First-principles data

compound  case  method  remark  result
electron-induced fragmentation of gas-phase BaS into S⁺, a neutral barium atom and 2 outgoing electrons  -  PBE0-D3(BJ)//ωB97X-D3(BJ)  not checked against measurements  thermochemical threshold at 0 K 15.02 eV
O at an interstitial site in amorphous In-Ga-Zn oxide (In:Ga:Zn = 5:1:6 at. ratio)  at a site where it rests at charge 0 as a peroxide ion, with O bonded to Zn at 2.15 Å, In at 2.26 Å, Zn at 2.45 Å, and O bonded to Zn at 2.01 Å, In at 2.23 Å, Ga at 2.32 Å  HSE06 hybrid DFT  a learned potential made the glass; not checked against measurements, and a related check on crystals missed; a single hole may be bound too weakly; one site in one model; includes a lasting rearrangement of the glass  U_eff -1.31 eV